First-principles data

Within MEAM (force field), PtCu (Cmmm) is found to have an E − E(Pmmn) of -4.36 meV atom⁻¹.

Within AM05, CsNa2As (R3m) is found to have an E − E(Pmmn) of 29.55 meV atom⁻¹.

MoPt3 (Pmmm) was studied in LDA (remark: doubtful: it includes the strain energy of another functional's geometry), where its E − E(Pmmn) equals 26.41 meV atom⁻¹.

Within HSE12s, Au3Cu (P21/m) (remark: doubtful: it includes the strain energy of another functional's geometry) is found to have an E − E(Pmmn) of -5.54 meV atom⁻¹.